DFT results

Mo3Se4 (10-11) surface in R-3 | the study of adsorption in HSE06+D4 (starting from r2SCAN+rVV10's structures) | E_ads of OH (HSE06+D4) 0.11 eV | energy of adsorption of oxygen from D4-corrected HSE06 0.70 eV | HSE06+D4 adsorption energy difference ΔE_O* − ΔE_OH* 0.59 eV
ordered Cr2Ga0.5Al0.5C in P-6m2 | r2SCAN | largest local moment 1.42 Bohr magnetons | volume magnetization μ_0M 0.00 T | abs(P(E_F)) 0.00 % | energy advantage of parallel spin alignment over the best alternative arrangement -74 meV per magnetic atom
LiNbO3-type ZnSnO3 in R3c | HSE06 | computed VBM–CBM gap 3.13 eV [measured: band gap 3.4 eV]
La6Ir3Pd (10-1) surface in P2_1/m | r2SCAN | γ_surf 0.64 J m-2
tetragonal spinel CuCr2O4 (103) surface | r2SCAN+U (remark: may be polar) | γ_surf 1.54 J m-2
hexagonal ZnSe, substitutional lithium impurity at the zinc site | the study of a defect (r2SCAN, against HSE06's band edges) | formation energy of the dopant with the Fermi level at midgap -0.08 eV
ScIrAl5 (001) surface in P4/mmm | RPBE | RPBE ΔE_ads(*C) 1.465 eV | *CH3 adsorption energy ΔE from RPBE 0.37 eV | energy of adsorption of C minus that of CH3 using the Hammer–Hansen–Nørskov revised PBE (RPBE) functional 1.09 eV
β-GaS in P63/mmc | r2SCAN+rVV10 | E_exf per unit area 15.5 meV/Å^2 | non-dispersion part of the exfoliation energy 2.5 meV/Å^2